First-principles data

crystal; space group; method; formation energy [eV/atom]
NaTa12Nb4W5TeSe; Amm2; r2SCAN; -0.2
NiMn2TiO6; R-3; r2SCAN+U; -2.2
LaRu2P2; I4/mmm; r2SCAN; -1.2
germanium tetrafluoride; Cmce; r2SCAN; -2.5
Ti11Ta9Ge6C16As2; R-3m; r2SCAN; -0.7
K2Ba4SbAsO2; Cmcm; r2SCAN+rVV10; -1.7
Sb2(TeO6)(SO4)2; R-3; r2SCAN; -1.2
CsSc8ThGe2N6; Pmmn; r2SCAN; -1.6